First-principles data

r²SCAN molecular dynamics predicts that one impact of a neutral 8 eV He atom on bare W(100) (incident along the normal, on a line that passes 0.77 Å from W at the top and 1.23 Å from W 1.5 Å below the top, slab at 0 K, depths below the host's highest atom, negative above it) (remark: one trajectory, not a mean) has a kinetic energy of the projectile (at 20.1 fs) of 5.88 eV, a kinetic energy of the projectile (at 23.9 fs) of 6.46 eV, a kinetic energy of the projectile (at 31.1 fs) of 7.30 eV, a kinetic energy of the projectile (at 37.9 fs) of 7.53 eV, a kinetic energy of the projectile (at 41.3 fs) of 7.55 eV and a kinetic energy of the projectile (at 48.1 fs) of 7.62 eV.
r²SCAN molecular dynamics gives one impact of a neutral 35 eV Ar atom on Cl-passivated 2×1 Si(100) surface with each dimer atom capped by a single Cl (incident along the normal, on a line that passes 1.91 Å from Si 1.2 Å below the top and 0.14 Å from Si 2.5 Å below the top, slab at 0 K, depths below the host's highest atom, negative above it) (remark: one trajectory, not a mean) a kinetic energy of the projectile (at 31.4 fs) of 33.62 eV, a kinetic energy of the projectile (at 36.5 fs) of 31.22 eV, a kinetic energy of the projectile (at 48.7 fs) of 8.00 eV, a kinetic energy of the projectile (at 89.1 fs) of 0.25 eV, a kinetic energy of the projectile (at 254.7 fs) of 0.10 eV and a kinetic energy of the projectile (at 380.7 fs) of 0.24 eV.